Simulation summary

compound & space group & system & functional & electron work function [eV] \\
\hline
Sn₂Al₃CoY₃(101̄0) & P6̄2m, No. 189 & 6.2 Å thick film & hybrid DFT (HSE06) & 3.72 \\
Ga₂AuLa₃(110) & P4/mmm, No. 123 & 7.9 Å thick film & WC & 2.66 \\
SnVHf₂S₈ & P2/m, No. 10 & two-dimensional crystal, N = 2 layers & rVV10 & 6.16 \\
Mo₂WTaP₄(112̄0) & P3m1, No. 156 & 4.8 Å thick film & optB88-vdW & 4.83 \\